DFT results

According to r2SCAN+rVV10, BaCdZnSb2 (space group Pnma) (temperature: 300) has a lattice thermal conductivity along c at 300 K by the Boltzmann equation in r2SCAN of 0.75 W/(m K).

At the r2SCAN level, CsVO3 (space group Pbcm) (temperature: 300) shows a lattice thermal conductivity along c at 300 K by the Boltzmann equation in r2SCAN of 1.71 W/(m K).